{"compound": "Ge11C", "space_group": "P3m1", "method": "DFT (PBE)", "ρ [g/cm3]": 5.125, "mean nearest-neighbor separation [Å]": 2.366, "unit-cell parameter a [Å]": 3.940, "lattice parameter c [Å]": 19.54, "average nearest-neighbor distance at the 4-coordinate C site [Å]": 2.265}
{"compound": "GeHf5N8", "space_group": "Pm", "method": "DFT (PBE)", "ρ [g/cm3]": 8.150, "mean nearest-neighbor separation [Å]": 2.013, "unit-cell parameter a [Å]": 8.111, "lattice constant b [Å]": 3.514, "lattice parameter c [Å]": 8.610, "β (conventional cell) [degrees]": 116.6}
{"compound": "KTlCl2", "space_group": "P-3m1", "method": "DFT (PBE)", "ρ [g/cm3]": 3.898, "mean nearest-neighbor separation [Å]": 3.208, "unit-cell parameter a [Å]": 4.447, "lattice parameter c [Å]": 7.821, "average nearest-neighbor distance at the 6-coordinate Cl site [Å]": 3.227}
{"compound": "TiW3O8", "space_group": "P2/m", "method": "DFT (PBEsol)", "ρ [g/cm3]": 9.245, "mean nearest-neighbor separation [Å]": 1.967, "unit-cell parameter a [Å]": 4.878, "lattice constant b [Å]": 2.749, "lattice parameter c [Å]": 9.744, "β (conventional cell) [degrees]": 91.01}
{"compound": "HgFeAl4Se8", "space_group": "F-43m", "system": "+1.5% isotropic strain within the (001) plane", "method": "DFT (PBEsol)", "ρ [g/cm3]": 5.379, "mean nearest-neighbor separation [Å]": 2.504, "minimum first-shell coordination distance d_min of Hg [Å]": 2.582, "longest Hg–neighbour distance in the first coordination sphere [Å]": 2.582, "out-of-plane strain normal to (001) [%]": -1.947}
{"compound": "Si2GeO6", "space_group": "C222", "system": "at 20 GPa", "method": "r2SCAN meta-GGA", "ρ [g/cm3]": 4.168, "mean nearest-neighbor separation [Å]": 1.612, "minimum first-shell coordination distance d_min of Si [Å]": 1.579, "longest Si–neighbour distance in the first coordination sphere [Å]": 1.609, "volumetric strain [%]": -31.49}
{"compound": "nickel (Ni)", "method": "DFT (PBEsol)", "ρ [g/cm3]": 9.399, "mean nearest-neighbor separation [Å]": 2.448, "unit-cell parameter a [Å]": 3.462, "average nearest-neighbor distance at the 12-coordinate Ni site [Å]": 2.448, "experiment": "density 8.85 g/cm³ (99.0% Ni, annealed), a = 3.524 Å (cubic)"}
{"compound": "wurtzite ZnS", "space_group": "P63mc", "system": "started as wurtzite", "method": "r2SCAN meta-GGA", "ρ [g/cm3]": 4.130, "mean nearest-neighbor separation [Å]": 2.334, "unit-cell parameter a [Å]": 3.806, "lattice parameter c [Å]": 6.245, "minimum distance from Zn to any other atom [Å]": 2.334, "experiment": "density 4.09 g/cm³ (wurtzite 2H, X-ray density), a = 3.81, c = 6.26 Å (α, 300 K)"}